First-principles data

orthorhombic Ga1 N8 Sc5 Y2 (C222, #21) by optB86b-vdW -> m_h* (harmonic average over directions) 0.344 mₑ
orthorhombic Mo1 O6 W1 (Amm2, #38), at 4.5 gigapascals by vdW-DF2 (remark: doubtful) -> m_h* (harmonic average over directions) 1.757 mₑ
monoclinic CuCrO₂ (cuprous chromite) (C2/m, #12), ε_biax = +0.5% in the (001) plane by mBJ (remark: doubtful) -> m_h* (harmonic average over directions) 1.504 mₑ
rhombohedral Br1 Cl1 K2 O6 (R3m, #160), uniaxially strained by +1.2% along [11̄00] by DFT (LDA) -> m_h* (harmonic average over directions) 2.294 mₑ
tetragonal Al5 As1 P4 (I4̄, #82) by DFT (LDA) -> m_h* (harmonic average over directions) 0.318 mₑ
monoclinic Pb6 S5 Se1 (C2/m, #12) by GLLB-SC (remark: doubtful) -> m_h* (harmonic average over directions) 0.180 mₑ
Cu2GaAlO4 (P-3m1) by DFT-PBE (remark: doubtful) -> m_h* (harmonic average over directions) 4.228 mₑ
monoclinic Al1 Ga1 In4 N6 (Cm, #8), uniaxially strained by -3.6% along [100] by DFT-PBEsol -> m_h* (harmonic average over directions) 0.210 mₑ, elastic strain energy 10.91 meV per atom, longitudinal stress in uniaxial tension (+) or compression (−) -6.691 GPa
hexagonal Al1 B3 N4 (P6̄m2, #187), at 2 gigapascals by DFT (LDA) -> m_h* (harmonic average over directions) 1.217 mₑ
tetragonal Br2 Ca1 H2 K2 (P4/mmm, #123) by PBE+D3 -> m_h* (harmonic average over directions) 2.301 mₑ
tetragonal O6 Pb1 Sr2 Zr1 (P4/mmm, #123) by WC (remark: doubtful) -> m_h* (harmonic average over directions) 1.226 mₑ
cubic LiF (lithium fluoride) (Fm3̄m, #225), at 10 gigapascals by DFT (r2SCAN) (remark: doubtful) -> m_h* (harmonic average over directions) 2.283 mₑ